Computed values

Calculations on dhcp gold (-0.75% uniaxial deformation along [0001]) with PBEsol (remark: doubtful: the k-mesh, or the interpolation on it, may be too coarse) yield a DOS near E_F (about ±0.2 eV) of 0.296 states/eV per atom.